First-principles data

We ran DFT-r2SCAN on CuScSeS (No. 12) and found that its magnetic moment is 0.00 μ_B/atom.